{"formula": "monoclinic Ti3VC2N2(010) surface", "sg": "C2/m", "case": "slab thickness = 4.5 Å", "xc": "r2SCAN+D3(BJ)", "surface energy γ [J/m^2]": 3.68}